formula & symmetry & system & functional & remark & result & experimental value \\
\hline
MnNiGe & P63/mmc & spins up-up-down-down & r²SCAN & doubtful & E − E(FM start) -6.778 meV per Mn atom & - \\
CdHg3BeSe5 & Imm2 & - & PET-MAD-S 1.6 (machine-learned potential) & - & Hill shear modulus 18.16 GPa; polycrystalline Young's modulus (Hill) 48.78 GPa; isotropic Poisson ratio (VRH) 0.343; polycrystalline longitudinal sound velocity 3.303 km/s; transverse sound velocity vt of the polycrystalline aggregate 1.614 km/s; θD from the mean sound velocity 180.7 K & - \\
NdY2O4Cl & P4/mmm & - & sX-LDA & - & maximum atom-resolved spin moment 2.679 Bohr magnetons & - \\
Zr4Pt7Ge6 & Im-3m & - & r²SCAN & - & formation enthalpy -0.76 eV per atom & - \\
Lu3O & P63/mcm & +1.6% biaxial strain in the (10-10) plane, other dimensions held & r²SCAN & - & electronic DOS in a window of about ±0.2 eV centered on the Fermi energy 0.841 states/eV per atom; mean in-plane normal stress in the tension-positive convention 2.726 GPa & - \\
AlInN2 & P3m1 & - & PET-OMat-S+D3(BJ) (machine-learned potential) & - & bulk modulus B 156 GPa & - \\
NiCo3B2 & Fmm2 & - & r²SCAN & - & magnetic moment 0.70 μB/atom & - \\
Ta2V3Rh & R-3m & - & r2SCAN+D3(BJ)-ATM & - & calculated band gap 0.00 eV & - \\
Sr4AuZn3 & Pmm2 & - & r²SCAN & - & electronic DOS in a window of about ±0.2 eV centered on the Fermi energy 0.744 states/eV per atom & - \\
ReMn2Ga & Fm-3m & - & BEEF-vdW & - & isotropic Poisson ratio (VRH) 0.312; polycrystalline longitudinal sound velocity 5.757 km/s; transverse sound velocity vt of the polycrystalline aggregate 3.007 km/s; θD from the mean sound velocity 430.9 K & - \\
Ga2S3 & I41md & - & mBJ & - & harmonic mean of the directional hole effective masses 0.916 m₀ & - \\
NbRu3O8 & C2/m & +2% biaxial strain in the (001) plane & r²SCAN & - & first-shell Nb bond distance (max.) 2.003 Å; out-of-plane strain ε⊥ for the (001) orientation -3.034 % & - \\
CTe2 & Pnma & - & PET-OMat-S+D3(BJ) (machine-learned potential) & - & mean atomic volume 31.8 Å3/atom & - \\
RbZn2I5 & C2 & - & GGA-PBEsol & - & mean atomic volume 39.7 Å3/atom & - \\
MnNi6Ga & P-6m2 & - & r²SCAN & - & electronic DOS in a window of about ±0.2 eV centered on the Fermi energy 0.741 states/eV per atom; spin polarisation in the vicinity of the Fermi level -48.50 %; maximum atom-resolved spin moment 3.684 Bohr magnetons & - \\
Sn2Si5C6Ge & R3m & at 7.5 GPa & SevenNet-0 (machine-learned potential) & - & mean atomic volume 12.8 Å3/atom & - \\
TlGeBiI6 & P312 & - & r²SCAN & - & mean atomic volume 44.5 Å3/atom & - \\
MgLi2GeS4 & I-42m & on the lattice of MgLi2SnS4 & HSE & doubtful & harmonic mean of the directional hole effective masses 1.553 m₀ & - \\
C9H10N2 & P21 & - & DFT-LDA & - & calculated Eg (direct) 4.172 eV & - \\
Cd2Al3 & P-3m1 & - & r²SCAN & - & mean atomic volume 21.3 Å3/atom & - \\
MgGeO3 & R3 & -3.6% biaxial strain in the (0001) plane & GGA-PBEsol & - & strain energy per atom 35.26 meV per atom; mean in-plane normal stress in the tension-positive convention -16.70 GPa & - \\
Rh3Ni3Ag2Al8 & P4/mmm & on the lattice of Rh3Ni3Cu2Al8 & r²SCAN & - & second-order elastic constant C33 277.2 GPa; second-order elastic constant C44 127.4 GPa; isotropic Poisson ratio (VRH) 0.339; polycrystalline longitudinal sound velocity 6.557 km/s; transverse sound velocity vt of the polycrystalline aggregate 3.239 km/s; θD from the mean sound velocity 464.9 K & - \\
MnAu2 & C2/m & - & optPBE-vdW & - & electronic DOS in a window of about ±0.2 eV centered on the Fermi energy 0.523 states/eV per atom; maximum atom-resolved spin moment 3.942 Bohr magnetons & MnAu2 (tetragonal, I4/mmm): ordered moment = 3.04 μB (for Mn, 290 K) \\
K2NbCl2Br4 & C2/m & at 1.5 GPa & r²SCAN & - & electronic DOS in a window of about ±0.2 eV centered on the Fermi energy 0.942 states/eV per atom & - \\
Ba2GeSe4 & P21/m & - & HSE & - & calculated band gap 2.45 eV & - \\
HfTaSnS6 & P3m1 & on the lattice of HfTaSnSe6 & rev-vdW-DF2 & - & electronic DOS in a window of about ±0.2 eV centered on the Fermi energy 0.310 states/eV per atom & - \\
hcp Fe & - & +2% uniaxial strain along [1-100] & r²SCAN & - & ⟨ε⊥⟩ -0.433 % & - \\
KTlZn2As2 & P-3m1 & - & SevenNet-l3i5 (machine-learned potential) & without LO-TO splitting & maximum zone-center phonon frequency (no LO-TO splitting) 215 cm⁻¹ & - \\
CaCu2GeSe4 & I-4 & - & PET-OMat-S (machine-learned potential) & - & wavenumber of the lowest-lying optical phonon at the Brillouin zone centre (negative if imaginary) 33.87 cm⁻¹ & - \\
Pb8Te3SeH8 & C2/m & - & N12 & doubtful: it includes the strain energy of another functional's geometry & formation enthalpy 0.20 eV per atom & - \\
SrWF6 & Fm-3m & started as Fm-3m & PET-MAD-S 1.6 (machine-learned potential) & - & formation enthalpy -3.12 eV per atom & - \\
Ir4CuZnGa2 & P4/mmm & - & PET-MAD-S 1.6 (machine-learned potential) & - & mean atomic volume 13.4 Å3/atom & - \\